Computed values

Compound  Space group  Theory  Surface energy [J m⁻²]
Ru$_{3}$ZrC(100)  Pm$\bar{3}$m  r2SCAN meta-GGA  2.58
VTiGeC(01$\bar{1}$1)  P$\bar{3}$m1  r2SCAN meta-GGA  2.09